Computed values

We ran HSE on Re_Si in hexagonal Bi2Si3O9 (P63/m, hexagonal) (1 out of 6) and found that its theoretical largest energy gap near the Fermi level is 2.396 eV, its theoretical HOMO-LUMO gap is 1.958 eV and its M_tot per cell is 1 μ_B.